vacuum-separated ZrO2 (011) slab containing 8 cation layers and constructed from the monoclinic structure (space group P21/c), NH groups replacing surface oxygen one for one, 1 per 38 Å² on each face by one-shot HSE06 on r2SCAN+rVV10 orbitals and geometries (remark: not checked against measurements) -> surface energy (mean of both faces, relative to the crystal and free NH3 and H2O at 0 K) 1.91 J/m², energy relative to the bulk monoclinic (P21/c) phase and free NH3 and H2O at 0 K 566.6 meV per cation, energy change from the bare film (per O replaced by NH, taking up NH3 and giving off H2O, negative if favorable) 1.014 eV
gas-phase reaction HfEtCl3 → HfHCl3 + C2H4 by r2SCAN-D4//PBE0-D3(BJ) (remark: not checked against measurements) -> reaction enthalpy at 298 K 148.0 kJ/mol
amorphous indium-gallium oxide (1:2 In:Ga), Ga atom (bonded to 6 O; to 5 O without the defect; 3.19 Å from the defect) at interstitial H (charge -1; as a hydroxyl; nearest metals Ga at 2.3 Å, Ga at 2.5 Å, In at 2.7 Å, Ga at 2.9 Å and In at 3.1 Å) by HSE06 on r2SCAN geometries (remark: such values missed their lab check; a learned potential made the glass; metals trap two of the electrons, and in HSE06 such forms are almost never as stable as charge +1) -> quadrupole coupling C_Q of ⁷¹Ga 16.3 MHz
gaseous Mo(acac)2, name: bis(acetylacetonato)molybdenum by r2SCAN-D4//ωB97X-D3(BJ) (remark: not checked against measurements) -> adiabatic ionization energy 5.79 eV, vertical electron affinity 0.69 eV
CH3 adsorbed on Pt(111) by rev-vdW-DF2 (remark: this method missed its lab check on binding energies) -> harmonic free energy of adsorption at 10 Pa (200 °C) -1.08 eV, harmonic free energy of adsorption at 10 Pa (300 °C) -0.85 eV, harmonic free energy of adsorption at 10 Pa (400 °C) -0.63 eV
CF3COOH adsorbed on TiN(111), with a full layer of O in the places of the next N, coverage 1.08 per nm², intact by r2SCAN+rVV10 (remark: an idealized termination; at best metastable, as a reacted form is lower in r2SCAN+rVV10) -> net Bader charge on the adsorbate -0.01 e, work function change on adsorption 0.22 eV
RhSi in P2_13, #198, free-standing wire, 0.59 nm across and running along [110],, wire stoichiometry Rh7Si7, 14 atoms in the 1D unit cell by DFT-r2SCAN -> mean change in bond length on relaxing from the ideal cut -3.0 %, largest distance between nuclei across the wire 5.2 Å
monoclinic HfO2, B incorporated on the Hf sublattice, most stable geometry for each charge state by DFT-HSE06 (remark: the supercell may bias an open shell's anisotropy; not checked against measurements) -> slope of the formation energy with tensile biaxial strain in the (001) plane (charge 0) 7 meV/%, slope of the formation energy with tensile strain under uniaxial stress along [100] (charge 0) -22 meV/%